Computed values

| formula | space group | method | DOS at EF [per eV per atom] |
|---|---|---|---|
| Y2Ni3GaSi4 | P-4m2 | r²SCAN | 0.30 |
| MgTi2Ni2 | P4/mbm | r²SCAN | 0.59 |
| Cr2FeRhN | Pmm2 | r²SCAN | 0.61 |
| PaHg | P-6m2 | r²SCAN | 1.45 |
| YCoGe | Pnma | r²SCAN | 0.46 |
| V5Pt | C2/m | r²SCAN | 0.65 |
| ordered IrGa0.5Al0.5 | Fm-3m | r²SCAN | 0.24 |
| Cu3GeSe4 | I-42m | r²SCAN | 0.52 |
| Ba5PtAg | P21/m | r²SCAN | 0.91 |
| La4Bi2TeSe | P2/m | r2SCAN+rVV10 | 0.45 |
| Ba2Cu3Al5 | Ibam | r²SCAN | 0.54 |
| ZrInSb | P4/nmm | r2SCAN+rVV10 | 0.41 |